At the DFT-PBEsol level, Sc2TiNb2In (P4/mmm) shows a density of 6.11 g/cm³, an energy above competing phases of 112 meV/atom and a states at Fermi level of 0.89 per eV per atom.

In experiments on Na3PO4 (P-421c), the cohesive energy is 3550.7 kJ/mol (298 K). At the DFT-r2SCAN level, Na3PO4 (P-43n) shows a density of 2.66 g/cm³, an energy above competing phases of 46 meV/atom and a cohesive energy of 4.57 eV/atom.

According to DFT-r2SCAN, CaLa2C6 (P21/c) has a density of 4.44 g/cm³, an energy above competing phases of -26 meV/atom and a cohesive energy of 6.50 eV/atom.

In the lab, MoTe2 (P63/mmc) shows a density of 7.7 g/cm³. At the r²SCAN+D4 level, molybdenum(IV) telluride (C2/m) shows a density of 7.35 g/cm³, an energy above competing phases of 17 meV/atom and a states at Fermi level of 0.22 per eV per atom.

At the DFT-r2SCAN level, InPb (P63/mmc) shows a density of 9.22 g/cm³, a cohesive energy of 2.59 eV/atom and a states at Fermi level of 0.49 per eV per atom.

According to DFT-r2SCAN, Ta4N5 (I4/m) has a density of 13.12 g/cm³, an energy above competing phases of 52 meV/atom, a cohesive energy of 7.47 eV/atom and a states at Fermi level of 0.16 per eV per atom.

At the DFT-r2SCAN level, ScTa3O6 (R-3) shows a density of 8.37 g/cm³, an energy above competing phases of 69 meV/atom, a cohesive energy of 7.39 eV/atom and a states at Fermi level of 0.13 per eV per atom.

At the r²SCAN+rVV10 level, diphosphorus triselenide (P21/c) shows a density of 3.93 g/cm³, an energy above competing phases of -2 meV/atom and a cohesive energy of 3.11 eV/atom.

Experiment gives YCl3 (C2/m) a density of 2.67 g/cm³ and a cohesive energy of 4.64 eV per atom (heats of formation). According to DFT-r2SCAN, yttrium trichloride (R-3c) has a density of 2.85 g/cm³, an energy above competing phases of 13 meV/atom and a cohesive energy of 4.60 eV/atom.

According to r²SCAN+rVV10, Ge3SiS8 (P-42m) has a density of 3.18 g/cm³, an energy above competing phases of 33 meV/atom and a cohesive energy of 3.92 eV/atom.

According to DFT-r2SCAN, Zr5N6 (C2/m) has a density of 6.33 g/cm³, an energy above competing phases of 28 meV/atom, a cohesive energy of 7.03 eV/atom and a states at Fermi level of 0.25 per eV per atom.

As measured, Al2SiO5 (andalusite, Pnnm) has a density of 3.18 g/cm³ (specific gravity of mineral). According to DFT-r2SCAN, Al2SiO5 (Imm2) has a density of 3.69 g/cm³, an energy above competing phases of 33 meV/atom and a cohesive energy of 6.42 eV/atom.

At the DFT-r2SCAN level, RhAlSi6 (R-3) shows a density of 3.83 g/cm³, an energy above competing phases of 143 meV/atom and a cohesive energy of 4.78 eV/atom.

Experimentally, Be2GeO4 (R-3) has a density of 3.868 g/cm³. According to DFT-r2SCAN, Be2GeO4 (I-4) has a density of 4.04 g/cm³, an energy above competing phases of 88 meV/atom and a cohesive energy of 5.67 eV/atom.

According to DFT-r2SCAN, HfZrN2 (I41/amd) has a density of 10.45 g/cm³, an energy above competing phases of 57 meV/atom, a cohesive energy of 7.32 eV/atom and a states at Fermi level of 0.31 per eV per atom.

At the DFT-r2SCAN level, MgCo2ZnIn4 (Pnnm) shows a density of 7.24 g/cm³, a cohesive energy of 2.83 eV/atom and a states at Fermi level of 0.299 per eV per atom.